DFT results

Al$_2$O$_3$ in R$\bar{3}$c, No. 167, corundum-type structure, in shear on (01-12) along [01-1-1], other stresses relaxed by r²SCAN → shear-induced dilatation at 1.4% shear strain 0.0 %, shear-induced dilatation at 3.5% shear strain -0.1 %, shear-induced dilatation at 7% shear strain -0.1 %, shear-induced dilatation at 10.5% shear strain -0.1 %, shear-induced dilatation at 14% shear strain -0.1 %, shear-induced dilatation at 17.5% shear strain 0.0 %
CoSi2 in Fm-3m, fluorite-type structure, under a constant hydrostatic pressure of 4 GPa, in tension along [100], other stresses relaxed, stress and strain counted from the hydrostatic state by r²SCAN (remark: run without spin, though a magnetic state lies lower at the highest stress; past the first instability in r2SCAN) → volumetric strain at a tensile strain of 15% 4.0 %, volumetric strain at a tensile strain of 17.5% 4.7 %, volumetric strain at a tensile strain of 20% 5.7 %, volumetric strain at a tensile strain of 22.5% 6.7 %, volumetric strain at a tensile strain of 25% 7.9 %, volumetric strain at a tensile strain of 27.5% 9.1 %
GaAs in F-43m, under a constant hydrostatic pressure of 4 GPa, in tension along [111], other stresses relaxed, stress and strain counted from the hydrostatic state by r²SCAN → volumetric strain at a tensile strain of 1% 0.6 %, volumetric strain at a tensile strain of 2.5% 1.5 %, volumetric strain at a tensile strain of 5% 3.1 %, volumetric strain at a tensile strain of 7.5% 4.7 %, volumetric strain at a tensile strain of 10% 6.6 %, volumetric strain at a tensile strain of 12.5% 8.4 %
AlN in P63mc, ordered alloy with Si on 1 of 8 N sites, wurtzite structure, neutral Al8N7Si cell of symmetry P3m1, in tension along [0001], other stresses relaxed by r²SCAN (remark: run without spin, though a magnetic state lies lower at the highest stress) → volumetric strain at a tensile strain of 1% 0.6 %, volumetric strain at a tensile strain of 2.5% 1.5 %, volumetric strain at a tensile strain of 5% 3.0 %, volumetric strain at a tensile strain of 7.5% 4.8 %, volumetric strain at a tensile strain of 8.8% 5.7 %, volumetric strain at a tensile strain of 10% 6.6 %
C in Fd-3m, ordered alloy with N on 1 of 16 C sites, neutral C15N cell of symmetry R3m, in shear on (111) along [11-2], other stresses relaxed by r²SCAN (remark: the cell distorts with no load, and only one orientation of that was followed) → shear-induced dilatation at 1.4% shear strain 0.0 %, shear-induced dilatation at 3.5% shear strain -0.1 %, shear-induced dilatation at 5.2% shear strain -0.1 %, shear-induced dilatation at 6.1% shear strain -0.1 %, shear-induced dilatation at 7% shear strain -0.1 %, shear-induced dilatation at 8.8% shear strain -0.2 %
Si3N4 in P63/m, β-Si3N4-type structure, in shear on (10-10) along [-12-10], other stresses relaxed by r²SCAN (remark: past the peak, where the crystal may have given way) → shear-induced dilatation at 27.1% shear strain -4.6 %
LiNbO$_3$ in R3c, No. 161, LiNbO3-type structure, in uniaxial strain normal to (11-20), lateral lattice held by r²SCAN → volumetric strain at a tensile strain of 12% 12.0 %
Rh in Fm-3m, in shear on (110) along [001], other stresses relaxed by r²SCAN (remark: run without spin, though a magnetic state lies lower at the highest stress; past the first instability in r2SCAN) → shear-induced dilatation at 14% shear strain 2.0 %, shear-induced dilatation at 17.5% shear strain 3.1 %, shear-induced dilatation at 21% shear strain 4.4 %, shear-induced dilatation at 24.5% shear strain 5.9 %, shear-induced dilatation at 28% shear strain 7.5 %, shear-induced dilatation at 29.8% shear strain 8.4 %
Ir in Fm$\bar{3}$m, No. 225, in hydrostatic tension by r²SCAN → relative volume change at 0.8% mean linear strain 2.4 %, relative volume change at 2% mean linear strain 6.1 %, relative volume change at 4% mean linear strain 12.5 %, relative volume change at 6% mean linear strain 19.1 %
Si in Fd$\bar{3}$m, No. 227, in tension along [211], other stresses relaxed by r²SCAN → volumetric strain at a tensile strain of 15% 9.8 %, volumetric strain at a tensile strain of 17.5% 11.6 %, volumetric strain at a tensile strain of 20% 13.3 %, volumetric strain at a tensile strain of 22.5% 14.9 %, volumetric strain at a tensile strain of 25% 16.3 %
SiO$_2$ in P3$_1$21, No. 152, α-quartz structure, in uniaxial strain normal to (0001), lateral lattice held by r²SCAN (remark: past the peak, where the crystal may have given way) → volumetric strain at a tensile strain of 43.5% 43.5 %
GaN in P6$_3$mc, No. 186, ordered alloy with Al substituting for 1 of 2 Ga atoms, wurtzite structure, neutral GaAlN2 cell of symmetry P3m1, Al fills whole (0001) planes, in shear on (10-10) along [-12-10], other stresses relaxed by r²SCAN → shear-induced dilatation at 21% shear strain -1.6 %, shear-induced dilatation at 24.5% shear strain -2.4 %, shear-induced dilatation at 28% shear strain -3.3 %, shear-induced dilatation at 31.5% shear strain -4.6 %
Ge in Fd$\bar{3}$m, No. 227, under a constant hydrostatic pressure of 4 GPa, in tension along [100], other stresses relaxed, stress and strain counted from the hydrostatic state by r²SCAN → volumetric strain at a tensile strain of 1% 0.4 %, volumetric strain at a tensile strain of 2.5% 1.1 %, volumetric strain at a tensile strain of 5% 2.3 %, volumetric strain at a tensile strain of 7.5% 3.5 %, volumetric strain at a tensile strain of 10% 4.9 %, volumetric strain at a tensile strain of 12.5% 6.2 %
WSi2 in I4/mmm, C11b structure, in compression along [100], other stresses relaxed by r²SCAN (remark: past the first instability in r2SCAN) → relative volume change at 12% compressive strain -6.0 %, relative volume change at 14% compressive strain -6.3 %, relative volume change at 14.5% compressive strain -6.2 %
Pt in Fm$\bar{3}$m, No. 225, in tension along [110], other stresses relaxed by r²SCAN (remark: a lower, probably false magnetic state was set aside) → volumetric strain at a tensile strain of 5% 0.5 %
InP in F-43m, in compression along [100], other stresses relaxed by r²SCAN → relative volume change at 12% compressive strain -3.5 %, relative volume change at 14% compressive strain -4.1 %, relative volume change at 16% compressive strain -4.8 %, relative volume change at 18% compressive strain -5.6 %, relative volume change at 20% compressive strain -6.4 %, relative volume change at 22% compressive strain -7.2 %
CaF2 in Fm-3m, fluorite-type structure, in tension along [110], other stresses relaxed by r²SCAN (remark: past the first instability in r2SCAN) → volumetric strain at a tensile strain of 12.5% 6.2 %, volumetric strain at a tensile strain of 15% 7.8 %, volumetric strain at a tensile strain of 17.5% 9.5 %, volumetric strain at a tensile strain of 20% 11.3 %, volumetric strain at a tensile strain of 22.5% 13.3 %, volumetric strain at a tensile strain of 25% 15.2 %
Ru$_2$Al$_3$ in I4/mmm, No. 139, Os2Al3-type structure, in tension along [100], other stresses relaxed by r²SCAN → volumetric strain at a tensile strain of 13.8% 5.7 %, volumetric strain at a tensile strain of 15% 5.8 %
InSb in F$\bar{4}$3m, No. 216, in tension along [100], other stresses relaxed by r²SCAN → volumetric strain at a tensile strain of 30% 11.2 %, volumetric strain at a tensile strain of 32.5% 10.9 %
MgO in Fm$\bar{3}$m, No. 225, in shear on (110) along [001], other stresses relaxed by r²SCAN → shear-induced dilatation at 1.4% shear strain 0.0 %, shear-induced dilatation at 3.5% shear strain 0.0 %, shear-induced dilatation at 7% shear strain 0.0 %, shear-induced dilatation at 10.5% shear strain 0.1 %, shear-induced dilatation at 14% shear strain 0.1 %, shear-induced dilatation at 17.5% shear strain 0.2 %